Computed values

r²SCAN run on ordered In0.5Sc0.5N [P-3m1] finished: CBM effective mass = 0.19 m₀
PBEsol run on Ag3AuC4N4S4 [P1] finished: CBM effective mass = 0.61 m₀
rVV10 run on C16H12N8Se2 [P-1], at 4.5 gigapascals (remark: doubtful) finished: CBM effective mass = 3.16 m₀
mBJ run on Ba3SnHf2O9 [P4/mmm], at 1.5 GPa finished: CBM effective mass = 0.50 m₀
r²SCAN+D3(BJ) run on C8H8ClNO6 [P-1], at 2 gigapascals finished: CBM effective mass = 2.25 m₀
MGGAC run on KPbCoH6 [Cm] (remark: doubtful) finished: CBM effective mass = 0.91 m₀
GAM run on ZnB2SiO6 [R-3] finished: CBM effective mass = 0.60 m₀
PBEsol run on Rb2ZnSnTe4 [I-42m], uniaxial [001] strain of -1.5% finished: CBM effective mass = 0.28 m₀
rev-vdW-DF2 run on AlAsSiS [P3m1], ε_biax = +0.5% in the (0001) plane finished: CBM effective mass = 0.50 m₀
PBEsol run on Rb2CdGeSe4 [I-4] finished: CBM effective mass = 0.27 m₀
PBEsol+D3 run on InSeBr [P63mc] (remark: doubtful) finished: CBM effective mass = 0.42 m₀
r²SCAN run on scandium orthotantalate [P21], shear strain of +3% between the [100] and [010] directions finished: CBM effective mass = 2.27 m₀
SCAN run on Ag2MgSiO4 [I-4], at 8 gigapascals finished: CBM effective mass = 0.39 m₀
PBEsol run on delafossite InAgO2 [R-3m], shear strain of +3.38% between the [1-100] and [11-20] directions (remark: doubtful: the gap is so narrow that the bands may be inverted) finished: CBM effective mass = 0.30 m₀
HSE12 run on GaSeF [P63mc] finished: CBM effective mass = 0.10 m₀
PBEsol run on CdHfF6 [P-3] finished: CBM effective mass = 0.76 m₀